First-principles data

Y<sub>3</sub>RhAg<sub>2</sub> (space group Cmmm, #65) / DFT (r2SCAN) / plasma frequency: 4.49 eV / v<sub>F</sub>,rms: 5.19 ×10⁵ m/s / ρ·λ: 13.3 ×10⁻¹⁶ Ω m² / smallest principal plasma frequency: 4.21 eV / ω<sub>p</sub>,max: 4.67 eV / product of resistivity and electron mean free path along the most favourable axis: 12.4 ×10⁻¹⁶ Ω m²
barium cuprate (space group Cmcm, #63) / hybrid DFT (HSE06) / calculated smallest direct band-gap energy E<sub>g</sub>,dir: 3.11 eV
Mn3Ti3Sn2O16 (space group Cm) / r2SCAN+U / electron effective mass m*: 4.30 m₀
Zr<sub>4</sub>InAlC<sub>2</sub> (space group P-6m2, #187) / DFT (r2SCAN) / Zr 4d partial density of states at the Fermi level per eV per Zr atom: 0.43 / In 5s partial density of states at the Fermi level per eV per In atom: 0.032 / In 5p partial density of states at the Fermi level per eV per In atom: 0.12 / Al 3p partial density of states at the Fermi level per eV per Al atom: 0.13 / C 2p partial density of states at the Fermi level per eV per C atom: 0.032
Li4TaVO6 (space group C2) / r2SCAN+U / electron mass 4° off the [101] direction: 2.4 m₀ / electron m* (∥ b): 3.8 m₀ / electron mass 4° off the [10−1] direction: 11 m₀
BaAgAu<sub>4</sub>Sn<sub>2</sub> (space group R-3m, #166) / DFT (r2SCAN) / interband imaginary permittivity ε″ at 3 eV: 11 / interband imaginary permittivity ε″ at 5 eV: 4.5
Mg<sub>2</sub>Ir<sub>2</sub>Ge (space group P4/mbm, #127) / DFT (r2SCAN) / average Mg Bader charge: 1.61 e / average Ir Bader charge: -1.70 e / average Ge Bader charge: 0.19 e
Na2GaCrF8 (space group Cmmm) / r2SCAN+U / electron effective mass m*: 5.90 m₀
CsPa2O6 (space group Fd-3m) / DFT (r2SCAN) / unsigned on-site spin magnetic moment (O, w/ SOC): 0.00 Bohr magnetons / net spin moment with SOC: 0.00 μB per formula unit
BaTi<sub>8</sub>S<sub>16</sub> (space group P-3m1, #164) / r2SCAN+rVV10 / plasma frequency: 2.03 eV / v<sub>F</sub>,rms: 2.76 ×10⁵ m/s / ρ·λ: 34.4 ×10⁻¹⁶ Ω m² / smallest principal plasma frequency: 0.17 eV / ω<sub>p</sub>,max: 2.49 eV / product of resistivity and electron mean free path along the most favourable axis: 23.0 ×10⁻¹⁶ Ω m²
ordered Zr<sub>2.5</sub>Ti<sub>0.5</sub>In<sub>2</sub> (space group P4/mmm, #123) / DFT (r2SCAN) / unscreened free-carrier plasma energy ħω_p: 3.97 eV / unscreened plasma energy (minimum over polarisation directions): 2.28 eV / lowest plasmon energy: 14.56 eV / solar absorptance α<sub>s</sub> (opaque): 45 % / VLT (10 nm film): 24 % / width of the photon-energy range with hyperbolic dispersion: 0.00 eV
Mn2WGa (space group Fm-3m) / DFT (r2SCAN) / closest Mn–Ga contact distance: 2.64 Å / closest Mn–W contact distance: 2.64 Å
Mg<sub>5</sub>GaSn<sub>4</sub> (space group P4/mmm, #123) / DFT (r2SCAN) / absorption cross section per unit volume of a small sphere in water from 400 to 700 nm: 10 μm²/μm³ / absorption cross section per unit volume of a small sphere in water from 700 to 1350 nm: 2.3 μm²/μm³
Na2LiCrCl6 (space group R3) / r2SCAN+U / m<sub>n</sub>* parallel to the (001) plane: 7.4 m₀ / electron effective mass along the c axis: 3.3 m₀
MgCoO<sub>3</sub> (space group Pnma, #62) / r2SCAN+U shifted to the HSE06 gap / calculated optical absorption onset relative to E<sub>g</sub>: 0.39 eV / optical absorption edge at 10 μm⁻¹ (direct transitions only): 1.87 eV / α<sub>direct</sub> at λ = 589 nm: 26 per μm / maximum theoretical PV efficiency for a 0.5-micrometer-thick absorber (direct absorption only): 21.4 %
Ti<sub>2</sub>VRu<sub>3</sub> (space group P4/mmm, #123) / DFT (r2SCAN) / d(log moment)/d(log volume): 4.42 / bulk modulus: 235 GPa